[DFT (PBEsol)] Co6Pd in C2/m, +2.4% biaxial strain in the (001) plane, other dimensions held: average DOS within approximately ±0.2 eV of the Fermi level = 1.102 states/eV per atom, spin polarization near E_F = -75.04 %, largest local magnetic moment (spin contribution) = 1.749 Bohr magnetons, mean biaxial stress (tension positive) = 11.02 GPa
[DFT-LDA] tetragonal SrPbNbTiO6 in I-4: average DOS within approximately ±0.2 eV of the Fermi level = 0.223 states/eV per atom
[DFT (PBE)] monoclinic intermetallic TaWMo2 in P2/m, under biaxial strain of -2% in the (001) plane: average DOS within approximately ±0.2 eV of the Fermi level = 0.432 states/eV per atom, average band velocity magnitude at E_F = 7.318 10⁵ m/s, strain-induced change in total energy = 18.41 meV per atom, mean biaxial stress (tension positive) = -8.812 GPa
[WC] orthorhombic Hf2TiTaSi4 (hafnium titanium tantalum silicide) in Pmmm, at 12 gigapascals: average DOS within approximately ±0.2 eV of the Fermi level = 0.481 states/eV per atom
[TPSS] Pb5C4Ge in R3m: average DOS within approximately ±0.2 eV of the Fermi level = 0.185 states/eV per atom
[DFT (PBE)] PbCdTe2 in R-3m, -1.2% uniaxial strain along [0001]: average DOS within approximately ±0.2 eV of the Fermi level = 0.083 states/eV per atom
[PBE+SOC] A7 antimony (remark: doubtful): average DOS within approximately ±0.2 eV of the Fermi level = 0.084 states/eV per atom
[DFT (r2SCAN)] orthorhombic nickel germanide: average DOS within approximately ±0.2 eV of the Fermi level = 0.253 states/eV per atom
[DFT (PBE)] rhombohedral ZnSiPAs in R3m: average DOS within approximately ±0.2 eV of the Fermi level = 0.262 states/eV per atom, average band velocity magnitude at E_F = 4.052 10⁵ m/s
[PBE+D3(BJ)] 1T-titanium ditelluride, +2.4% strain applied along the [1-100] axis: average DOS within approximately ±0.2 eV of the Fermi level = 0.476 states/eV per atom, average band velocity magnitude at E_F = 4.383 10⁵ m/s, strain-induced change in total energy = 3.261 meV per atom, tension-positive uniaxial stress = 1.741 GPa
[DFT (PBE)] beta-mercury in I4/mmm (remark: doubtful: it relaxed to a cell whose proportions differ from the given one's by over 8%): average DOS within approximately ±0.2 eV of the Fermi level = 0.188 states/eV per atom, average band velocity magnitude at E_F = 9.092 10⁵ m/s
[RPBE] SnSTe, atomically thin sheet: average DOS within approximately ±0.2 eV of the Fermi level = 0.400 states/eV per atom, average two-dimensional elastic modulus E_2D = 23.01 N/m